Calculated properties

Zr3Ga3Al, slab cut parallel to the (100) plane, approximately 10 Å thick, indexed in the ordered unit cell, with Ge on the outermost Al sites / r²SCAN / calculated band-gap energy 0.00 eV